First-principles data

Formula, Symmetry, Method, Result
tetragonal BeZn2P2 (beryllium zinc phosphide), I-42d, r²SCAN, strain at the best match to Si(001) that keeps its symmetry 2.1 %; strain at the best simple match to Si(001) that keeps its symmetry 2.1 %; strain at the best simple match to Si(001) 2.1 %
tetragonal Be3Ga8GeSi2B2As16, P-4, r²SCAN, strain at the best match to Si(001) that keeps its symmetry 0.0 %; smallest cell that fits Si(001) within 2% 30 Å²; strain at the best simple match to Si(001) that keeps its symmetry 0.0 %; strain at the best simple match to Si(001) 0.0 %